Computed values

r²SCAN+rVV10 predicts that Te2SO7 in Pmn21, #31 has a vibrational free energy F_vib at T = 50 K of 79 meV/atom, a vibrational free energy F_vib at T = 100 K of 76 meV/atom, a vibrational free energy F_vib at T = 200 K of 66 meV/atom, a vibrational free energy F_vib at T = 298 K of 48 meV/atom, a vibrational free energy F_vib at T = 600 K of -40 meV/atom and a vibrational free energy F_vib at T = 1000 K of -210 meV/atom.
r²SCAN predicts that MgZn2Se3 in Cc has a powder SHG coefficient of 11.8 pm/V, a max. d_SHG (all polarizations parallel) of 16.9 pm/V and a Miller δ of 0.124 pm/V.